First-principles data

Compound  Method  Remark  log10(k′/s⁻¹), with k′ the pseudo-first-order rate constant at 100 Pa co-reactant and 200 °C  log10(k′/s⁻¹), with k′ the pseudo-first-order rate constant at 100 Pa co-reactant and 300 °C  log10(k′/s⁻¹), with k′ the pseudo-first-order rate constant at 100 Pa co-reactant and 400 °C
gas-phase reaction SiH3Me + NH3 → SiH3(NH2) + CH4  transition-state theory on ωB97M(2)//PBE0-D3(BJ)  not checked against measurements; the barrier from the reactants' complex may be much higher  -20.6  -16.4  -13.5
gas-phase reaction HfCp(NMe2)3 + H2O → Hf(NMe2)3(OH) + CpH  transition-state theory on CCSD(T)//PBE0-D3(BJ)  not checked against measurements; the barrier from the reactants' complex may be much higher  -6.1  -4.7  -3.6
gas-phase reaction Mo(EtCp)2H2 + NH3 → Mo(EtCp)H2(NH2) + EtCpH  transition-state theory on CCSD(T)//PBE0-D3(BJ)  not checked against measurements; the saddle lies below the separated products; the barrier from the reactants' complex may be much higher  -20.9  -16.9  -14.0
gas-phase reaction LiCp + H2O → Li(OH) + CpH  transition-state theory on r2SCAN-D4//PBE0-D3(BJ)  not checked against measurements; the saddle lies below the separated products; the barrier from the reactants' complex may be much higher  -1.4  0.2  1.4